{"compound": "underdense amorphous InGaZnO4 of density 5.53 g/cm³", "system": "Zn atom (bonded to 5 O; 3.88 Å from the defect) at an O vacancy (charge +2; the missing O was bonded to 2 In, 1 Ga and 1 Zn; nearest metals Ga at 2.2 Å, In at 2.3 Å, In at 2.6 Å, Zn at 3.7 Å and Zn at 3.7 Å)", "method": "HSE06 on r2SCAN geometries", "remark": "such values missed their lab check; a learned potential made the glass; includes a lasting rearrangement of the glass", "nuclear quadrupole coupling constant C_Q of ⁶⁷Zn [MHz]": -22.1}